Calculated properties

HSE06 + spin-orbit coupling gives electrons in MgS in R3m a (S²σ/τ)_max at T = 300 K subject to abs(S) ≥ 100 μV/K of 2.1 ×10¹⁰ W/(m K² s), a (S²σ/τ)_max at T = 600 K subject to abs(S) ≥ 100 μV/K of 5.7 ×10¹⁰ W/(m K² s) and a (S²σ/τ)_max at T = 900 K subject to abs(S) ≥ 100 μV/K of 14 ×10¹⁰ W/(m K² s). r2SCAN + spin-orbit coupling predicts that Co3Ni7 in Amm2 has a MAE/V of 0.089 MJ/m³, a magnetocrystalline energy of 0.0059 meV per magnetic atom, an anisotropy field of 0.19 T, a hardness parameter κ of 0.28 and an upper bound on (BH)_max of 150 kJ/m³. r2SCAN+rVV10 gives P213 PtAl(111) on Fm-3m Mg2Ge(111) a shortest nearest-neighbour distance across the interface of 2.57 Å and an interfacial dipole shift of 1.91 eV. r2SCAN+rVV10 with HSE06 band edges gives BiBrTe on GaSe (remark: this method failed a lab check: barrier for holes) a hole barrier from the bottom layer into the top layer of -0.507 eV.